Crystal  Symmetry  System  Method  Nearest-neighbor distance of Bi at the dislocation core [Å]  net charge of Bi at the dislocation core from Löwdin population analysis [e]  Distance from the dislocation core center to the most stable site [Å]  Excess Voronoi cell volume at its preferred segregation site in the solute-free core [%]
W  Im-3m  Bi on W's site at the ⟨100⟩ edge dislocation, Burgers vector ⟨100⟩, line along ⟨011⟩, glide plane (011), one defect per 8.9 Å of line  PBEsol  2.68  -0.06  1.5  24.5